Computed values

gas-phase electron-impact dissociative ionization e + TeI4 → TeI3⁺ + I + 2e / ωB97M-V//ωB97X-D3(BJ) (remark: not checked against measurements) / 0 K thermochemical threshold energy 8.22 eV
reaction Al(CH3)2(Cp)* → Al(CH3)(Cp)* + CH3* on Al-terminated θ-CuAl2(001) / harmonic transition-state theory on r2SCAN+rVV10//rev-vdW-DF2 (remark: the same calculation in rev-vdW-DF2 missed its lab check on barriers; a bond is so stretched that an adsorbate may be little more than its pieces) / log10 of the site-normalized backward rate constant in s⁻¹ at unit coverages, 300 °C 9.7